First-principles data

r²SCAN+rVV10 predicts that the AbA BcB AbA polytype of 3-layer WSe2 (sites lettered from the bottom, anions in capitals, in an applied vertical field D/ε0, positive upward, atoms held fixed) (remark: not checked against measurements) has an out-of-plane electronic polarisability per unit area over ε_0 (gradient of the potential step against field) of 16.66 angstrom.
DFT-LDA predicts that a 3-layer stack of H-MoTe2 in AbA BcB CaC stacking (sites lettered from the bottom, anions in capitals, in an applied vertical field D/ε0, positive upward, atoms held fixed) (remark: not checked against measurements) has an out-of-plane electronic polarisability per unit area over ε_0 (gradient of the potential step against field) of 18.99 angstrom.
DFT-LDA predicts that an R-stacked bilayer of trigonal prismatic MoSe2 with the top-layer anions directly above the bottom-layer metal atoms (sites lettered from the bottom, anions in capitals, in an applied vertical field D/ε0, positive upward, atoms held fixed) (remark: not checked against measurements) has an out-of-plane electronic polarisability per unit area over ε_0 (gradient of the potential step against field) of 11.26 angstrom.
DFT-LDA gives a 4-layer stack of MoS2 in AbA BcB CaC AbA stacking (sites lettered from the bottom, anions in capitals, in an applied vertical field D/ε0, positive upward, atoms held fixed) (remark: not checked against measurements) an out-of-plane electronic polarisability per unit area over ε_0 (gradient of the potential step against field) of 20.84 angstrom.
r²SCAN+rVV10 gives the AbA BcB AbA polytype of 3-layer WS2 (sites lettered from the bottom, anions in capitals, in an applied vertical field D/ε0, positive upward, atoms held fixed) (remark: not checked against measurements) an out-of-plane electronic polarisability per unit area over ε_0 (gradient of the potential step against field) of 15.30 angstrom.
rev-vdW-DF2 predicts that a 4-layer stack of BN in Ab Bc Ab Bc stacking (sites lettered from the bottom, anions in capitals, in an applied vertical field D/ε0, positive upward, atoms held fixed) (remark: not checked against measurements) has an out-of-plane electronic polarisability per unit area over ε_0 (gradient of the potential step against field) of 8.37 angstrom.